When MgZrN2 (space group P3m1, #156) is calculated with r²SCAN, the Hill shear modulus is 74.18 GPa, the Young's modulus E in the Hill approximation is 195.2 GPa, the stiffness matrix element C11 is 340.8 GPa, the stiffness matrix element C12 is 130.4 GPa and the stiffness matrix element C13 is 73.90 GPa.

When Fe5Co4Mn (space group P4/mmm) is calculated with MACE-MPA-0 (machine-learned potential), the volume per atom is 11.6 Å^3/atom.

We ran PET-OMat-S (machine-learned potential) on La4GeP2Se (space group Imma, #74) and found that its volume per atom is 28.6 Å^3/atom.

We ran HSE on MgIn2GeN4 (space group Pmm2, #25) and found that its calculated bandgap energy is 0.73 eV.